First-principles data

[r²SCAN+SOC] orthorhombic RaBe₂AsP (space group Cmcm) (remark: doubtful: it includes the strain energy of another functional's geometry): energy of mixing from RaBe2P2 and RaBe2As2 in the I4/mmm structure = 0.730 meV/atom